{"formula": "TlGaAlSb3", "sg": "No. 156", "xc": "PET-MAD-S 1.6 (machine-learned potential)", "remark": "without LO-TO splitting", "top optical phonon [cm⁻¹]": 315}
{"formula": "B4N3P", "sg": "No. 187", "xc": "r²SCAN+D3(BJ)", "volume [Å³ per atom]": 10.7}